amorphous InGaZnO4 (a-InGaZnO4), O atom (bonded to 2 Ga and 2 Zn; 2.83 Å from the defect) at an O vacancy (charge 0; the missing O was bonded to 1 In and 2 Ga; nearest metals Ga at 1.6 Å, Ga at 1.8 Å, In at 2.3 Å, Zn at 2.9 Å and Zn at 3.0 Å) by r2SCAN (remark: not checked against measurements; a learned potential made the glass; with the core hole its sign may differ) → initial-state contribution to the O 1s binding energy shift from the average over O atoms in the defect-free film 0.09 eV, ΔEB(O 1s, initial state) with respect to the same site in the defect-free cell 0.19 eV